Computed values

Ta2Nb7 (space group C2/m, No. 12)
functional: r2SCAN meta-GGA
cell parameter a: 13.67 Å
b lattice parameter: 4.676 Å
unit cell dimension c: 5.462 Å

beta-iron disilicide, bromine incorporated on the iron sublattice (Br(Fe)) (site 2 of 2), 1 in 16
functional: r2SCAN meta-GGA
cell parameter a: 10.06 Å
b lattice parameter: 7.770 Å
unit cell dimension c: 7.825 Å
average nearest-neighbor distance at the 8-coordinate dopant site: 2.697 Å
atomic volume change ΔΩ/Ω0: 4.326 %

Pt2Al3 (space group P-3m1, No. 164), tantalum incorporated on the platinum sublattice (Ta(Pt)), 1 in 18
functional: r2SCAN meta-GGA
cell parameter a: 4.229 Å
unit cell dimension c: 5.217 Å
average nearest-neighbor distance at the 11-coordinate dopant site: 2.737 Å
atomic volume change ΔΩ/Ω0: 1.379 %

Ga2Al5P4As3 (space group P1, No. 1)
functional: DFT (PBEsol)
cell parameter a: 3.927 Å
b lattice parameter: 8.769 Å
unit cell dimension c: 9.608 Å